- ordered KLi₂Sb₀.₅As₀.₅ [Pmm2], (001)-plane biaxial strain: +0.75%: DD-r2SCANH onset energy of strong light absorption (abs. coeff. 10/μm) 3.034 eV, optical reflectivity at a wavelength of 589 nm 19.97 %, n(589 nm) 2.615, optical constant k at λ = 589 nm 0.043, n(193 nm) 1.067, optical constant k at λ = 193 nm 1.869
- Bi1 F3 [P6₃/mmc]: DFT (LDA) onset energy of strong light absorption (abs. coeff. 10/μm) 5.154 eV, optical reflectivity at a wavelength of 589 nm 12.61 %, n(589 nm) 2.101, optical constant k at λ = 589 nm 0.000, n(193 nm) 2.516, optical constant k at λ = 193 nm 1.486; vs measured: Bi1 F3 (phase not stated): refractive index = 1.74 (at 589 nm)
- cubic PbZrO₃: DFT-r2SCAN onset energy of strong light absorption (abs. coeff. 10/μm) 3.600 eV, optical reflectivity at a wavelength of 589 nm 20.00 %, n(589 nm) 2.618, optical constant k at λ = 589 nm 0.000, n(193 nm) 2.567, optical constant k at λ = 193 nm 1.930; vs measured: PbZrO3 (Pbam): refractive index = 2.16 (at 589 nm, least principal value)
- chalcopyrite AgAlSe₂, under uniaxial strain of +0.8% in the [110] direction: DFT-r2SCAN onset energy of strong light absorption (abs. coeff. 10/μm) 3.290 eV, optical reflectivity at a wavelength of 589 nm 21.78 %, n(589 nm) 2.746, optical constant k at λ = 589 nm 0.104, n(193 nm) 2.472, optical constant k at λ = 193 nm 1.633; vs measured: unstrained AgAlSe2 (chalcopyrite, I-42d): refractive index = 2.47
- Br3 Ge1 H4 N1 [R3]: r2SCAN+D3(BJ) onset energy of strong light absorption (abs. coeff. 10/μm) 2.647 eV, optical reflectivity at a wavelength of 589 nm 16.27 %, n(589 nm) 2.352, optical constant k at λ = 589 nm 0.022, n(193 nm) 1.858, optical constant k at λ = 193 nm 0.970
- 8H-SiC: CAM-B3LYP onset energy of strong light absorption (abs. coeff. 10/μm) 8.642 eV, optical reflectivity at a wavelength of 589 nm 14.20 %, n(589 nm) 2.209, optical constant k at λ = 589 nm 0.000, n(193 nm) 2.522, optical constant k at λ = 193 nm 0.000; vs measured: SiC (phase not stated): refractive index = 2.68
- C1 N2 O1 Se2 [P2₁2₁2₁]: r2SCAN+D3(BJ) onset energy of strong light absorption (abs. coeff. 10/μm) 1.883 eV, optical reflectivity at a wavelength of 589 nm 31.22 %, n(589 nm) 3.046, optical constant k at λ = 589 nm 1.160, n(193 nm) 1.492, optical constant k at λ = 193 nm 0.631
- Cd1 F6 Hf1 [P4/mmm], P4/mmm-type order, 67% pairs of dissimilar atoms: DFT-HSE06 onset energy of strong light absorption (abs. coeff. 10/μm) 8.376 eV, optical reflectivity at a wavelength of 589 nm 2.488 %, n(589 nm) 1.375, optical constant k at λ = 589 nm 0.000, n(193 nm) 1.474, optical constant k at λ = 193 nm 0.000